DFT results

formula; theory; remark; calculated insulator gap [eV]
B0.6Hf0.4O1.03N0.44/4H-SiC gate stack; dielectric-dependent PBE0; a learned potential made the glass; 5.684
Si0.6Ca0.4O1.6/GaP gate stack; dielectric-dependent PBE0; "a learned potential made the glass; this method failed its lab check"; 7.885
BeO/Ge gate stack; dielectric-dependent PBE0; "a learned potential made the glass; this method failed its lab check"; 8.335
Zr0.6Sc0.4O1.8/4H-SiC gate stack; dielectric-dependent PBE0; a learned potential made the glass; 5.693
Zr0.8Sc0.2O1.9/4H-SiC gate stack; dielectric-dependent PBE0; a learned potential made the glass; 5.724
B0.6Sc0.4O1.5/single-layer WSe2 gate stack; dielectric-dependent PBE0; "a learned potential made the glass; this method failed its lab check"; 7.759
amorphous Y1O0.91N0.39 on GaN; dielectric-dependent PBE0; a learned potential made the glass; 3.440
amorphous La0.5Y0.5O1.09N0.27 on 4H-SiC; dielectric-dependent PBE0; a learned potential made the glass; 3.561
amorphous Ta0.7Dy0.3O2.2 on GaN; dielectric-dependent PBE0; "a learned potential made the glass; 4f levels left out"; 5.836
AlN/GaSb gate stack; dielectric-dependent PBE0; "a learned potential made the glass; this method failed its lab check"; 3.638
amorphous Zn0.9Y0.1O1.05 on 4H-SiC; dielectric-dependent PBE0; a learned potential made the glass; 3.213
amorphous Ta0.8Si0.2O1.46N0.63 on GaN; dielectric-dependent PBE0; a learned potential made the glass; 4.129
amorphous La0.6Ta0.4O1.9 on 4H-SiC; dielectric-dependent PBE0; a learned potential made the glass; 5.874
Al0.8Zr0.2O1.6/3C-SiC gate stack; dielectric-dependent PBE0; "a learned potential made the glass; this method failed its lab check"; 6.918
Ga0.6Ba0.4O1.3/4H-SiC gate stack; dielectric-dependent PBE0; a learned potential made the glass; 5.180
B0.5Si0.5O0.39N0.91/GaN gate stack; dielectric-dependent PBE0; a learned potential made the glass; 6.220
Al0.7B0.3O0.91N0.39/GaN gate stack; dielectric-dependent PBE0; a learned potential made the glass; 6.431
Si0.7Al0.3O1.13N0.48/GaN gate stack; dielectric-dependent PBE0; a learned potential made the glass; 6.600
Ta2Zr2O9/Ge7Sn gate stack; dielectric-dependent PBE0; "a learned potential made the glass; this method failed its lab check"; 5.552
Zn0.6Y0.4O1.2/AlGaAs2 gate stack; dielectric-dependent PBE0; "a learned potential made the glass; this method failed its lab check"; 4.193
amorphous Er0.7Si0.3O1.65 on monolayer WS2; dielectric-dependent PBE0; "a learned potential made the glass; this method failed its lab check; 4f levels left out"; 6.481
Sc0.7La0.3O1.5/4H-SiC gate stack; dielectric-dependent PBE0; a learned potential made the glass; 5.739
amorphous Ta0.7Si0.3O1.43N0.61 on InAlAs2; dielectric-dependent PBE0; "a learned potential made the glass; this method failed its lab check"; 4.333
Ho2O3/InP gate stack; dielectric-dependent PBE0; "a learned potential made the glass; this method failed its lab check; 4f levels left out"; 5.244